{"compound": "(C2H6)(CH4)(HCl)2(PBrF2)", "space_group": "P1", "system": "(001) surface", "method": "r2SCAN+rVV10", "remark": "perhaps lowered by a distortion", "E_surf [J m⁻²]": 0.1}
{"compound": "(0001) hexagonal CaCu2Al surface", "space_group": "P6_3/mmc, #194", "method": "r2SCAN", "E_surf [J m⁻²]": 0.9}